Calculated properties

Within r²SCAN, zirconium at the hafnium position neighboring copper at an interstitial site in monoclinic hafnia (P2_1/c) (charge +1) (remark: such values missed their lab check) is found to have an initial-state O 1s core-level binding energy shift relative to the pristine crystal for an atom 1.6 Å from the defect center of 0.78 eV, an initial-state O 1s core-level binding energy shift relative to the pristine crystal for an atom 1.7 Å from the defect center of 0.77 eV, an initial-state O 1s core-level binding energy shift relative to the pristine crystal for an atom 1.9 Å from the defect center of 0.34 eV, an initial-state O 1s core-level binding energy shift relative to the pristine crystal for an atom 2.5 Å from the defect center of 0.26 eV, an O 1s binding energy shift from the defect-free crystal in the initial-state approximation, for one atom 2.9 Å from the defect centre (lower value of 2 site types at this distance) of 0.28 eV and an initial-state O 1s core-level binding energy shift relative to the pristine crystal for an atom 2.9 Å from the defect center (higher value of 2 inequivalent site types at that distance) of 0.93 eV.

The band of the bend of CH bonded to two C and Mg (the 4th highest in wavenumber of 4 such; 3 modes per cell) at the reacting site after the step O-SiMe3* + MgCp2 → O-Mg(C5H5)* + Si(C5H5)Me3 (earlier: SiMe3(NMe2) binds at O-H and loses NMe2 as HNMe2) on hydroxylated (101) face of α-cristobalite SiO2 with 4.9 OH nm⁻² present as single silanols (1.6 nm² cell) was studied in rev-vdW-DF2 (remark: not checked against measurements; the product may have lower forms), where its IR intensity per cell with the field normal to the surface equals 190 km/mol.

the reaction IrCp(CO)2* → Ir(CO)2* + (Cp)* on Ir(111) precovered with 5.0 O per nm² (1.61 nm² cell) was studied in harmonic transition-state theory on rev-vdW-DF2 (remark: this method missed its lab check on clean surfaces' barriers; an adsorbate's ring lies on the surface, and has nearly left its metal; DFT didn't follow the whole path; may be too fast, as any rise to the separated fragments isn't counted), where its log10(kf/s⁻¹) at 200 °C equals 8.8, its log10(kf/s⁻¹) at 300 °C equals 9.5 and its log10(kf/s⁻¹) at 400 °C equals 10.0.